Relaxed structures from a DFT study of these cases, among others:
- the reaction 1/2 O2(g) → O(surface) on initially bare Ge(100), with buckled dimers (p(2×2)), after adsorbing 0.8 O per nm²
- the reaction O(g) → O(surface) on initially bare Ge(100), with buckled dimers (p(2×2)), after adsorbing 0.8 O per nm²
- the reaction H2O(g) → O(surface) + H2(g) on initially bare Ge(100), with buckled dimers (p(2×2)), after adsorbing 0.8 O per nm²
- the removal of one surface atom as Ge(g) on initially bare Ge(100), with buckled dimers (p(2×2)), after adsorbing 0.8 O per nm²
- the removal of one surface atom as GeO(g) on initially bare Ge(100), with buckled dimers (p(2×2)), after adsorbing 0.8 O per nm²
- the removal of one surface atom as Ge(g) on bare Ge(100), with buckled dimers (p(2×2))
- the reaction 1/2 O2(g) → O(surface) on initially bare Ge(100), with buckled dimers (p(2×2)), after adsorbing 1.6 O per nm²
- the reaction O(g) → O(surface) on initially bare Ge(100), with buckled dimers (p(2×2)), after adsorbing 1.6 O per nm²

They can include metastable forms and reference structures, such as a clean host or a free molecule. Learned potentials proposed many of the starting structures, and made any amorphous part.

The surface at one coverage (Ge56H16O), relaxed in r2SCAN+rVV10 with the first 32 atoms held:
73
Lattice="11.3135 0 0 0 11.3135 0 0 0 29" pbc="T T F"
H 3.683 0.842 2.007
H 9.322 0.855 2
H 4.815 1.974 2.007
H 10.459 1.992 2
H 0.855 3.665 2
H 6.498 3.683 2.007
H 1.992 4.802 2
H 7.63 4.815 2.007
H 3.665 6.511 2
H 9.34 6.498 2.007
H 4.802 7.649 2
H 10.472 7.63 2.007
H 0.842 9.34 2.007
H 6.511 9.322 2
H 1.974 10.472 2.007
H 7.649 10.459 2
Ge 2.828 0 2.938
Ge 8.485 0 2.938
Ge 0 2.828 2.938
Ge 5.657 2.828 2.938
Ge 2.828 5.657 2.938
Ge 8.485 5.657 2.938
Ge 0 8.485 2.938
Ge 5.657 8.485 2.938
Ge 1.414 1.414 4.353
Ge 7.071 1.414 4.353
Ge 4.243 4.243 4.353
Ge 9.899 4.243 4.353
Ge 1.414 7.071 4.353
Ge 7.071 7.071 4.353
Ge 4.243 9.899 4.353
Ge 9.899 9.899 4.353
Ge 8.524 2.799 5.761
Ge 2.782 2.874 5.758
Ge 0.008 5.649 5.76
Ge 5.66 5.664 5.76
Ge 2.858 8.447 5.761
Ge 8.439 8.531 5.767
Ge 5.667 11.303 5.762
Ge 11.307 11.31 5.76
Ge 4.219 1.439 7.075
Ge 7.112 4.245 7.112
Ge 9.881 7.09 7.09
Ge 1.414 9.859 7.112
Ge 9.914 1.385 7.229
Ge 4.271 7.056 7.23
Ge 1.391 4.266 7.258
Ge 7.049 9.921 7.271
Ge 2.827 0 8.466
Ge 5.657 2.831 8.466
Ge 8.505 5.691 8.526
Ge 11.28 8.466 8.525
Ge 8.501 0.007 8.708
Ge 0.002 2.793 8.684
Ge 2.863 5.654 8.684
Ge 5.649 8.468 8.708
Ge 7.1 1.56 10.048
Ge 9.71 4.106 10.031
Ge 1.549 7.259 10.031
Ge 4.096 9.868 10.049
Ge 1.569 1.45 10.052
Ge 4.205 4.086 10.052
Ge 7.195 7.123 10.097
Ge 9.845 9.774 10.097
Ge 4.96 0.695 10.83
Ge 6.336 4.963 10.814
Ge 0.692 10.633 10.814
Ge 10.982 5.986 10.912
Ge 3.267 2.388 11.663
Ge 8 3.264 11.681
Ge 2.391 8.969 11.681
O 9.984 6.984 11.925
Ge 8.676 8.293 11.872

The surface at one coverage (Ge56H16O2), relaxed in r2SCAN+rVV10 with the first 32 atoms held:
74
Lattice="11.3135 0 0 0 11.3135 0 0 0 29" pbc="T T F"
H 3.683 0.842 2.007
H 9.322 0.855 2
H 4.815 1.974 2.007
H 10.459 1.992 2
H 0.855 3.665 2
H 6.498 3.683 2.007
H 1.992 4.802 2
H 7.63 4.815 2.007
H 3.665 6.511 2
H 9.34 6.498 2.007
H 4.802 7.649 2
H 10.472 7.63 2.007
H 0.842 9.34 2.007
H 6.511 9.322 2
H 1.974 10.472 2.007
H 7.649 10.459 2
Ge 2.828 0 2.938
Ge 8.485 0 2.938
Ge 0 2.828 2.938
Ge 5.657 2.828 2.938
Ge 2.828 5.657 2.938
Ge 8.485 5.657 2.938
Ge 0 8.485 2.938
Ge 5.657 8.485 2.938
Ge 1.414 1.414 4.353
Ge 7.071 1.414 4.353
Ge 4.243 4.243 4.353
Ge 9.899 4.243 4.353
Ge 1.414 7.071 4.353
Ge 7.071 7.071 4.353
Ge 4.243 9.899 4.353
Ge 9.899 9.899 4.353
Ge 2.915 8.409 5.723
Ge 5.656 0.003 5.751
Ge 8.537 2.758 5.769
Ge 2.774 2.88 5.761
Ge 5.652 5.66 5.755
Ge 11.306 5.675 5.783
Ge 8.437 8.546 5.777
Ge 11.3 11.312 5.773
Ge 1.543 9.899 7
Ge 4.233 1.459 7.073
Ge 7.101 4.219 7.058
Ge 9.88 7.148 7.148
Ge 9.896 1.349 7.313
Ge 1.36 4.253 7.267
Ge 4.253 7.019 7.269
Ge 6.993 9.913 7.263
Ge 0.286 8.385 8.409
Ge 2.853 0.036 8.45
Ge 5.635 2.883 8.462
Ge 8.474 5.647 8.452
Ge 11.284 2.818 8.736
Ge 2.814 5.618 8.733
Ge 5.605 8.482 8.726
Ge 8.315 0.045 8.755
O 10.995 9.767 9.493
Ge 1.551 1.407 10.005
Ge 7.115 6.996 10.006
Ge 7.003 1.631 10.072
Ge 4.133 4.04 10.078
Ge 9.709 4.209 10.065
Ge 4.05 9.868 10.078
Ge 1.512 7.164 10.159
Ge 9.377 9.89 10.469
Ge 4.883 0.714 10.848
Ge 6.265 4.885 10.842
Ge 10.585 6.378 10.762
Ge 0.699 10.618 10.953
Ge 3.174 2.36 11.668
Ge 8.014 3.268 11.705
Ge 8.771 7.809 11.684
O 10.366 10.808 11.672
Ge 2.418 8.895 11.769

The surface at one coverage (Ge56H16O4), relaxed in r2SCAN+rVV10 with the first 32 atoms held:
76
Lattice="11.3135 0 0 0 11.3135 0 0 0 29" pbc="T T F"
H 3.683 0.842 2.007
H 9.322 0.855 2
H 4.815 1.974 2.007
H 10.459 1.992 2
H 0.855 3.665 2
H 6.498 3.683 2.007
H 1.992 4.802 2
H 7.63 4.815 2.007
H 3.665 6.511 2
H 9.34 6.498 2.007
H 4.802 7.649 2
H 10.472 7.63 2.007
H 0.842 9.34 2.007
H 6.511 9.322 2
H 1.974 10.472 2.007
H 7.649 10.459 2
Ge 2.828 0 2.938
Ge 8.485 0 2.938
Ge 0 2.828 2.938
Ge 5.657 2.828 2.938
Ge 2.828 5.657 2.938
Ge 8.485 5.657 2.938
Ge 0 8.485 2.938
Ge 5.657 8.485 2.938
Ge 1.414 1.414 4.353
Ge 7.071 1.414 4.353
Ge 4.243 4.243 4.353
Ge 9.899 4.243 4.353
Ge 1.414 7.071 4.353
Ge 7.071 7.071 4.353
Ge 4.243 9.899 4.353
Ge 9.899 9.899 4.353
Ge 2.761 2.886 5.743
Ge 8.485 8.494 5.748
Ge 8.51 2.792 5.759
Ge 0.009 5.661 5.765
Ge 5.651 5.661 5.772
Ge 2.87 8.457 5.777
Ge 0.011 11.309 5.766
Ge 5.653 11.302 5.753
Ge 4.197 1.455 7.053
Ge 7.074 4.205 7.121
Ge 9.928 7.111 7.146
Ge 9.92 1.39 7.217
Ge 1.388 4.281 7.249
Ge 1.463 9.902 7.15
Ge 7.067 9.88 7.18
Ge 4.238 7.035 7.264
Ge 2.807 0.104 8.534
Ge 5.586 2.816 8.495
Ge 8.507 5.638 8.487
Ge 0.071 8.502 8.586
Ge 8.475 11.276 8.614
Ge 11.287 2.832 8.665
Ge 2.812 5.65 8.734
Ge 5.751 8.407 8.669
Ge 4.544 10.233 9.808
Ge 6.999 1.436 9.911
Ge 9.73 9.696 10.036
Ge 1.566 1.602 10.079
Ge 4.123 4.048 10.102
Ge 9.703 4.12 10.071
Ge 7.236 7.025 10.101
Ge 1.525 7.218 10.173
O 5.775 0.111 10.582
Ge 6.3 4.87 10.797
Ge 10.643 6.281 10.812
Ge 0.268 11.006 10.876
O 3.958 9.899 11.497
Ge 7.921 3.115 11.627
Ge 8.951 7.958 11.689
Ge 2.864 2.751 11.99
O 1.174 10.011 11.982
Ge 2.526 8.817 12.247
O 4.025 1.416 12.34
Ge 5.108 0.029 12.505

The surface at one coverage (Ge56H16O8), relaxed in r2SCAN+rVV10 with the first 32 atoms held:
80
Lattice="11.3135 0 0 0 11.3135 0 0 0 29" pbc="T T F"
H 3.683 0.842 2.007
H 9.322 0.855 2
H 4.815 1.974 2.007
H 10.459 1.992 2
H 0.855 3.665 2
H 6.498 3.683 2.007
H 1.992 4.802 2
H 7.63 4.815 2.007
H 3.665 6.511 2
H 9.34 6.498 2.007
H 4.802 7.649 2
H 10.472 7.63 2.007
H 0.842 9.34 2.007
H 6.511 9.322 2
H 1.974 10.472 2.007
H 7.649 10.459 2
Ge 2.828 0 2.938
Ge 8.485 0 2.938
Ge 0 2.828 2.938
Ge 5.657 2.828 2.938
Ge 2.828 5.657 2.938
Ge 8.485 5.657 2.938
Ge 0 8.485 2.938
Ge 5.657 8.485 2.938
Ge 1.414 1.414 4.353
Ge 7.071 1.414 4.353
Ge 4.243 4.243 4.353
Ge 9.899 4.243 4.353
Ge 1.414 7.071 4.353
Ge 7.071 7.071 4.353
Ge 4.243 9.899 4.353
Ge 9.899 9.899 4.353
Ge 2.811 2.853 5.743
Ge 11.295 5.664 5.74
Ge 8.488 8.473 5.738
Ge 11.3 0.028 5.78
Ge 8.493 2.814 5.777
Ge 5.638 5.663 5.78
Ge 2.855 8.484 5.766
Ge 5.687 11.28 5.758
Ge 4.246 1.415 7.082
Ge 1.385 4.271 7.149
Ge 9.873 7.051 7.149
Ge 1.455 9.934 7.134
Ge 7.046 4.215 7.163
Ge 4.242 7.087 7.242
Ge 7.116 9.854 7.184
Ge 9.891 1.428 7.259
Ge 0.05 8.476 8.454
Ge 2.892 0.057 8.561
Ge 5.66 2.736 8.583
Ge 11.29 2.923 8.642
Ge 2.768 5.671 8.611
Ge 8.388 5.659 8.578
Ge 5.707 8.496 8.677
Ge 8.471 11.266 8.666
Ge 1.681 1.718 9.944
Ge 4.047 4.038 9.926
Ge 9.96 9.76 9.934
Ge 9.931 4.422 10.046
Ge 1.241 7.018 9.981
Ge 4.431 10.14 9.998
Ge 6.654 0.927 10.068
Ge 7.056 7.02 10.15
O 2.87 2.871 10.644
Ge 7.961 2.936 10.858
Ge 2.697 8.712 11.207
Ge 9.124 7.877 11.33
O 0.899 1.023 11.38
Ge 5.681 5.285 11.399
Ge 0.161 10.737 11.615
O 6.95 4.04 11.751
Ge 10.924 6.061 11.761
O 1.494 9.659 12.119
O 3.637 7.721 12.324
O 8.728 8.645 12.907
O 5.221 5.693 13.054
O 10.489 10.901 13.068
Ge 4.111 6.865 13.815
Ge 9.231 9.992 13.968

The surface at one coverage (Ge56H16O12), relaxed in r2SCAN+rVV10 with the first 32 atoms held:
84
Lattice="11.3135 0 0 0 11.3135 0 0 0 29" pbc="T T F"
H 3.683 0.842 2.007
H 9.322 0.855 2
H 4.815 1.974 2.007
H 10.459 1.992 2
H 0.855 3.665 2
H 6.498 3.683 2.007
H 1.992 4.802 2
H 7.63 4.815 2.007
H 3.665 6.511 2
H 9.34 6.498 2.007
H 4.802 7.649 2
H 10.472 7.63 2.007
H 0.842 9.34 2.007
H 6.511 9.322 2
H 1.974 10.472 2.007
H 7.649 10.459 2
Ge 2.828 0 2.938
Ge 8.485 0 2.938
Ge 0 2.828 2.938
Ge 5.657 2.828 2.938
Ge 2.828 5.657 2.938
Ge 8.485 5.657 2.938
Ge 0 8.485 2.938
Ge 5.657 8.485 2.938
Ge 1.414 1.414 4.353
Ge 7.071 1.414 4.353
Ge 4.243 4.243 4.353
Ge 9.899 4.243 4.353
Ge 1.414 7.071 4.353
Ge 7.071 7.071 4.353
Ge 4.243 9.899 4.353
Ge 9.899 9.899 4.353
Ge 2.846 2.824 5.738
Ge 8.505 2.824 5.733
Ge 8.468 8.5 5.721
Ge 5.634 0.009 5.756
Ge 0.025 5.667 5.787
Ge 5.636 5.665 5.78
Ge 2.811 8.468 5.785
Ge 0.018 11.289 5.776
Ge 9.952 1.456 7.142
Ge 7.107 4.25 7.126
Ge 9.87 7.126 7.133
Ge 7.045 9.886 7.127
Ge 4.207 1.404 7.182
Ge 1.508 4.242 7.174
Ge 4.173 7.033 7.242
Ge 1.372 9.83 7.243
Ge 8.471 0.045 8.438
Ge 5.709 2.819 8.502
Ge 8.575 5.627 8.53
Ge 0.068 2.884 8.564
Ge 5.625 8.481 8.557
Ge 2.78 11.291 8.593
Ge 11.197 8.455 8.71
Ge 2.78 5.626 8.796
Ge 7.196 1.509 9.874
Ge 6.97 6.898 9.868
Ge 1.507 1.506 10.026
Ge 4.567 4.328 10.044
Ge 10.267 4.574 9.954
Ge 0.795 6.538 10.048
Ge 4.259 9.923 9.955
Ge 9.807 10.084 9.981
O 5.909 5.586 10.598
O 2.829 2.473 10.745
O 3.114 8.78 10.752
Ge 8.782 2.937 11.185
Ge 5.789 0.052 11.294
Ge 10.981 0.462 11.401
O 7.615 7.588 11.376
O 1.226 7.079 11.69
Ge 8.262 9.226 11.693
O 4.775 3.755 11.754
O 9.821 1.707 11.993
O 6.905 10.265 12.168
O 7.699 3.771 12.305
Ge 2.424 8.266 12.325
O 4.786 0.952 12.409
Ge 3.587 2.353 12.511
Ge 6.26 4.85 12.553
O 0.098 10.865 12.861
O 9.206 9.053 13.167
Ge 10.653 9.682 14.001

The surface at one coverage (Ge56H16O16), relaxed in r2SCAN+rVV10 with the first 32 atoms held:
88
Lattice="11.3135 0 0 0 11.3135 0 0 0 29" pbc="T T F"
H 3.683 0.842 2.007
H 9.322 0.855 2
H 4.815 1.974 2.007
H 10.459 1.992 2
H 0.855 3.665 2
H 6.498 3.683 2.007
H 1.992 4.802 2
H 7.63 4.815 2.007
H 3.665 6.511 2
H 9.34 6.498 2.007
H 4.802 7.649 2
H 10.472 7.63 2.007
H 0.842 9.34 2.007
H 6.511 9.322 2
H 1.974 10.472 2.007
H 7.649 10.459 2
Ge 2.828 0 2.938
Ge 8.485 0 2.938
Ge 0 2.828 2.938
Ge 5.657 2.828 2.938
Ge 2.828 5.657 2.938
Ge 8.485 5.657 2.938
Ge 0 8.485 2.938
Ge 5.657 8.485 2.938
Ge 1.414 1.414 4.353
Ge 7.071 1.414 4.353
Ge 4.243 4.243 4.353
Ge 9.899 4.243 4.353
Ge 1.414 7.071 4.353
Ge 7.071 7.071 4.353
Ge 4.243 9.899 4.353
Ge 9.899 9.899 4.353
Ge 5.654 0.015 5.704
Ge 2.833 2.828 5.731
Ge 11.311 5.672 5.704
Ge 8.489 8.484 5.731
Ge 8.473 2.82 5.82
Ge 5.662 5.649 5.78
Ge 2.816 8.477 5.82
Ge 0.006 11.306 5.78
Ge 4.301 1.448 7.112
Ge 1.371 4.236 7.077
Ge 9.958 7.105 7.112
Ge 7.028 9.893 7.076
Ge 9.908 1.377 7.235
Ge 4.251 7.033 7.235
Ge 7.046 4.256 7.262
Ge 1.39 9.913 7.262
Ge 2.891 0.068 8.526
Ge 8.548 5.725 8.526
Ge 0.06 2.816 8.586
Ge 2.793 5.552 8.553
Ge 5.717 8.473 8.586
Ge 8.45 11.209 8.553
Ge 5.566 2.873 8.704
Ge 11.223 8.53 8.704
Ge 1.917 1.859 9.84
Ge 7.573 7.515 9.84
Ge 6.843 1.154 9.873
Ge 10.182 4.506 9.902
Ge 1.187 6.811 9.873
Ge 4.525 10.163 9.902
Ge 3.59 3.717 9.982
Ge 9.247 9.373 9.982
O 5.702 -0.001 10.584
O 0.045 5.656 10.584
O 6.769 4.45 11.089
O 1.113 10.106 11.089
O 7.676 1.722 11.381
O 9.553 3.9 11.446
O 2.02 7.378 11.381
O 3.897 9.556 11.446
Ge 0.942 0.527 11.611
O 10.537 0.841 11.572
Ge 6.599 6.184 11.611
O 4.879 6.499 11.573
O 3.485 4.175 11.688
O 9.142 9.832 11.688
Ge 7.941 3.396 11.872
Ge 2.285 9.052 11.872
Ge 9.251 0.072 12.606
Ge 3.594 5.729 12.606
O 1.518 0.538 13.286
O 7.175 6.196 13.286
O 7.828 3.499 13.608
O 2.171 9.155 13.608
Ge 7.692 5.034 14.543
Ge 2.035 10.69 14.543

The surface at one coverage (Ge56H16O24), relaxed in r2SCAN+rVV10 with the first 32 atoms held:
96
Lattice="11.3135 0 0 0 11.3135 0 0 0 29" pbc="T T F"
H 3.683 0.842 2.007
H 9.322 0.855 2
H 4.815 1.974 2.007
H 10.459 1.992 2
H 0.855 3.665 2
H 6.498 3.683 2.007
H 1.992 4.802 2
H 7.63 4.815 2.007
H 3.665 6.511 2
H 9.34 6.498 2.007
H 4.802 7.649 2
H 10.472 7.63 2.007
H 0.842 9.34 2.007
H 6.511 9.322 2
H 1.974 10.472 2.007
H 7.649 10.459 2
Ge 2.828 0 2.938
Ge 8.485 0 2.938
Ge 0 2.828 2.938
Ge 5.657 2.828 2.938
Ge 2.828 5.657 2.938
Ge 8.485 5.657 2.938
Ge 0 8.485 2.938
Ge 5.657 8.485 2.938
Ge 1.414 1.414 4.353
Ge 7.071 1.414 4.353
Ge 4.243 4.243 4.353
Ge 9.899 4.243 4.353
Ge 1.414 7.071 4.353
Ge 7.071 7.071 4.353
Ge 4.243 9.899 4.353
Ge 9.899 9.899 4.353
Ge 8.516 2.841 5.718
Ge 0.003 5.602 5.742
Ge 2.859 8.498 5.719
Ge 5.66 11.259 5.742
Ge 2.829 2.876 5.787
Ge 5.621 5.646 5.797
Ge 8.485 8.533 5.787
Ge 11.277 11.302 5.797
Ge 4.323 1.457 7.098
Ge 7.172 4.29 7.137
Ge 9.98 7.114 7.098
Ge 1.516 9.946 7.137
Ge 9.828 1.419 7.217
Ge 4.172 7.076 7.217
Ge 1.403 4.254 7.275
Ge 7.06 9.911 7.275
Ge 6.112 2.481 8.401
Ge 0.455 8.138 8.401
Ge 2.974 0.058 8.521
Ge 8.631 5.715 8.52
Ge 7.897 0.573 8.552
Ge 0.07 2.664 8.646
Ge 2.241 6.229 8.552
Ge 5.727 8.321 8.647
O 5.241 3.161 9.818
Ge 9.842 4.091 9.837
O 10.897 8.818 9.817
Ge 4.185 9.748 9.837
Ge 1.227 0.915 9.989
Ge 6.884 6.572 9.989
O 8.496 3.006 10.353
O 2.839 8.662 10.353
Ge 5.699 4.565 10.821
Ge 0.041 10.221 10.82
Ge 2.654 5.581 10.876
Ge 8.31 11.238 10.876
O 1.939 3.976 11.017
O 7.595 9.633 11.017
O 10.425 4.929 11.276
O 4.767 10.585 11.277
O 4.278 5.344 11.517
O 9.935 11 11.517
O 1.512 1.368 11.689
O 7.172 7.024 11.688
O 7.538 1.041 12.048
Ge 7.904 2.757 12.003
O 1.881 6.697 12.048
Ge 2.247 8.413 12.003
O 6.479 3.756 12.212
O 0.821 9.412 12.212
Ge 1.848 2.923 12.428
Ge 7.505 8.579 12.428
Ge 10.389 4.397 12.957
Ge 4.732 10.053 12.957
O 9.118 3.189 13.169
O 3.46 8.846 13.17
O 3.274 2.756 13.388
O 0.55 3.567 13.422
O 8.931 8.414 13.389
O 6.206 9.221 13.422
O 4.382 0.16 13.868
O 10.037 5.818 13.866
Ge 4.729 1.928 14.054
Ge 10.385 7.585 14.054
